Simulation summary

Crystal, Case, Functional, Remark, Result
gas-phase dissociative electron attachment e⁻ + SiMe2Br → SiMe2 + Br⁻, -, CCSD(T)//ωB97X-D3(BJ), not checked against measurements, thermodynamic threshold energy at 0 K -0.24 eV
amorphous Ga-Zn-O with Ga:Zn = 1:5, "H atom (neighbours Ga at 1.59 Å (which has 3 O), Zn at 1.77 Å (3 O); nearest O at 2.73 and 2.84 Å) at an O vacancy holding two H (charge 0; as two H on metals; the missing O was bonded to 2 Ga and 1 Zn; nearest metals Ga at 1.7 Å, Zn at 1.9 Å, Ga at 2.9 Å, Zn at 3.4 Å and Zn at 3.6 Å)", HSE06 on r2SCAN geometries, "such values missed their lab check, which had only other elements; a learned potential made the glass; includes a lasting rearrangement of the glass", ²H quadrupole coupling constant C_Q 0.093 MHz; ηQ 0.15
clean tungsten (110) surface, "reaction [C5H14NSi]* + Hf(OiPr)4 → OiPr* + [C5H14NSi]Hf(OiPr)3* (Hf(OiPr)4 = tetraisopropoxohafnium) at a full inhibitor layer of (dimethylamino)trimethylsilane (bound by SiMe3(NMe2) → SiC5H14N* + ½ H2; 2.0 per nm²), at a gas pressure of 10 Pa, in a 1.48 nm² simulation cell", transition-state theory on r2SCAN+rVV10, "not checked against measurements; the product can fall back, so it assumes a further step that takes 1 s; with estimated vibrations", "common logarithm of the net per-site reaction rate in s⁻¹ at 150 °C, competition from other reactions ignored -23.6; common logarithm of the net per-site reaction rate in s⁻¹ at 250 °C, competition from other reactions ignored -21.1; common logarithm of the net per-site reaction rate in s⁻¹ at 350 °C, competition from other reactions ignored -20.7"
"HBr/In0.5Ga0.5As(110), clean surface", "not dissociated, surface concentration 0.69E14 cm-2", RPBE-D3//r2SCAN+rVV10, "the same calculation in r2SCAN+rVV10 missed its lab check; the alloy is an ordered stand-in; at best metastable, as a reacted form is lower in r2SCAN+rVV10", "adsorption energy, negative when adsorption is favourable -0.31 eV"